| crystal | symmetry | method | energy of formation [eV per atom] |
|---|---|---|---|
| Cd3In2GaAs3S3 | Cm | DFT (PBEsol) | -0.4 |